amorphous In-Ga-Zn-O (In:Ga:Zn = 1:2:1), metal with a share of the trapped electrons at interstitial H (charge -1; with two electrons trapped on metals) | r²SCAN ΔSCF (remark: not checked against measurements; a learned potential made the glass; some sites may ionize in a larger cell; most sites include a lasting rearrangement of the glass; most sites are probably less stable than at charge +1) | Ga 2p binding energy shift scatter (1σ, 17 sites where the selected atom is Ga): 0.35 eV | In 3d binding energy shift scatter (1σ, 27 sites where the selected atom is In): 0.31 eV
non-crystalline Ga-Zn oxide of metal composition Ga:Zn = 2:1, metal atom (of those within 4 Å) whose 1s level changes most at an O vacancy (charge +2) | HSE06 ΔSCF on r²SCAN geometries (remark: not checked against measurements; a learned potential made the glass; some sites include a lasting rearrangement of the glass) | Ga 2p binding energy shift scatter (1σ, 22 sites where the selected atom is Ga): 0.35 eV | Zn 2p binding energy shift scatter (1σ, 12 sites where the selected atom is Zn): 0.44 eV
amorphous InGaZnO4 (cooled at 3 K/ps), metal with a share of the trapped electrons at interstitial H (charge -1; with two electrons trapped on metals) | LAK ΔSCF on r²SCAN geometries (remark: not checked against measurements; a learned potential made the glass; some sites may ionize in a larger cell; most sites include a lasting rearrangement of the glass; most sites are probably less stable than at charge +1) | Ga 2p binding energy shift scatter (1σ, 11 sites where the selected atom is Ga): 0.30 eV | Zn 2p binding energy shift scatter (1σ, 6 sites where the selected atom is Zn): 0.14 eV
amorphous In-Ga oxide (In:Ga = 1:5), nearest metal to an H on metal at an O vacancy holding one H (charge -1; with two electrons trapped on metals) | LAK ΔSCF on r²SCAN geometries (remark: not checked against measurements; a learned potential made the glass; some sites may ionize in a larger cell; some sites include a lasting rearrangement of the glass; most sites are probably less stable than at charge +1) | Ga 2p binding energy shift scatter (1σ, 22 sites where the selected atom is Ga): 0.36 eV
amorphous In-Ga-Zn-O (In:Ga:Zn = 1:1:4), nearest metal to an H on metal at an O vacancy holding one H (charge +1) | LAK ΔSCF on r²SCAN geometries (remark: not checked against measurements; a learned potential made the glass; some sites include a lasting rearrangement of the glass) | Ga 2p binding energy shift scatter (1σ, 8 sites where the selected atom is Ga): 0.19 eV | Zn 2p binding energy shift scatter (1σ, 9 sites where the selected atom is Zn): 0.29 eV
amorphous In-Ga-Zn-O (In:Ga:Zn = 5:1:6), nearest metal to an H on metal at an O vacancy holding one H (charge +1) | r²SCAN ΔSCF (remark: not checked against measurements; a learned potential made the glass) | Ga 2p binding energy shift scatter (1σ, 6 sites where the selected atom is Ga): 0.22 eV
amorphous In-Ga-Zn-O (In:Ga:Zn = 1:3:2), nearest metal to an H on metal at an O vacancy holding one H (charge +1) | HSE06 ΔSCF on r²SCAN geometries (remark: not checked against measurements; a learned potential made the glass; some sites include a lasting rearrangement of the glass) | Ga 2p binding energy shift scatter (1σ, 18 sites where the selected atom is Ga): 0.28 eV
amorphous In-Ga-Zn-O (In:Ga:Zn = 2:3:1), nearest metal to an H on metal at an O vacancy holding one H (charge +1) | r²SCAN ΔSCF (remark: not checked against measurements; a learned potential made the glass; some sites include a lasting rearrangement of the glass) | Ga 2p binding energy shift scatter (1σ, 20 sites where the selected atom is Ga): 0.28 eV
amorphous In-Ga-Zn-O (In:Ga:Zn = 3:2:1), nearest metal to an H on metal at interstitial H (charge -1) | LAK ΔSCF on r²SCAN geometries (remark: not checked against measurements; a learned potential made the glass; some sites include a lasting rearrangement of the glass; most sites probably have a lower form) | Ga 2p binding energy shift scatter (1σ, 9 sites where the selected atom is Ga): 0.14 eV | Zn 2p binding energy shift scatter (1σ, 7 sites where the selected atom is Zn): 0.20 eV